crystal  space group  system  method  remark  result
OH-terminated α-cristobalite SiO₂(101) with 4.9 single Si-OH groups per nm²  -  band of the bend of OH bonded to Si (mixed with the motion of the slab's own bonds; Si-O stretch of OH bonded to Si; 2 modes per cell) at the reacting site before the step O-H* + GaMe3 → O-GaMe2* + CH4, 1.6 nm² per periodic cell  r2SCAN+rVV10  such values missed their lab check in r2SCAN+rVV10  mean harmonic wavenumber weighted by IR intensity 982 cm⁻¹; ω_harm (D in place of H) 770 cm⁻¹
clean Si(001)-(2×1) surface  -  band of the antisymmetric Ge-H stretch of GeH2 bonded to Ge (one mode per cell) at the reacting site after the step Ge2H6(g) → Ge2H5* + H* (at neighbouring atoms of two dimers in one row (bare Si and bare Si)), 2.4 nm² per periodic cell  r2SCAN+rVV10  the product may have lower forms  harmonic normal-mode frequency 2170 cm⁻¹; anharmonic wavenumber ν̃_anh (Morse approximation) 2094 cm⁻¹; ω_harm (D in place of H) 1548 cm⁻¹
β-Si₃N₄(0001) with 6.0 NH₂/nm² and 6.0 NH/nm²  -  band of the bend of NH bonded to two Si (mixed with the wag of NH2 bonded to Si; the lower in wavenumber of 2 such; 9 modes per cell), 1.5 nm² per periodic cell  rev-vdW-DF2  such values missed their lab check in r2SCAN+rVV10  mean harmonic wavenumber weighted by IR intensity 783 cm⁻¹
monoclinic HfO2  P21/c  vacancy of Hf next to interstitial H, charge -3, C1 symmetry, local vibrational mode: the highest of 2, mainly a stretch of O-H  DFT (r2SCAN)  rough, as the stretch pulls hard on its neighbours  mode frequency (harmonic) 3314 cm⁻¹; wavenumber ν̃ in the harmonic approximation for ²H on the defect's H site 2417 cm⁻¹; harmonic frequency ω with an O atom 0.99 Å away from the defect's H labeled as ¹⁸O instead of ¹⁶O 3302 cm⁻¹